DFT results

With ωB97M-V/SMD//B3LYP-D4 with no outer waters, we obtain for the [Y(C2O4)2(H2O)4]⁻ anion in water (dodecahedral, singlet, ligand bound by 4 carboxyl O; ligand, in any protonation state: oxalate) an intrinsic atomic orbital partial charge on yttrium of 1.39 e, a mean intrinsic atomic orbital charge per oxalate ligand of -1.51 e, a mean net charge per inner-sphere water molecule in the intrinsic atomic orbital basis of 0.16 e and a q_IAO(most positive H) of 0.432 e.